DFT results

We ran HSE06 with spin–orbit coupling on Zn0.125Mg0.875S0.5Se0.5/Cd0.875Zn0.125S grown on Zn0.125Mg0.875S0.5Se0.5(001) and found that its electron barrier from the first layer into the second is -1.12 eV, its hole barrier from the first layer into the second is -0.338 eV, its theoretical first layer's gap is 3.64 eV and its theoretical second layer's gap is 2.19 eV.

When InAs/Mg0.25Cd0.75Se grown on InAs(110) is calculated with HSE06 with spin–orbit coupling (remark: this method failed a lab check: barrier for electrons), the electron barrier from the first layer into the second is 0.529 eV.